A P-on-O substitution in α-Fe2O3 (16.7% P-doped) was studied in DFT (LDA), where its density of electronic states g(E) within roughly 0.4 eV on either side of the Fermi level equals 0.752 states/eV per atom, its spin polarization near E_F equals -46.04 %, its net μ_spin per cell equals 8.962 μ_B and its largest atomic spin magnetic moment equals 2.726 μ_B.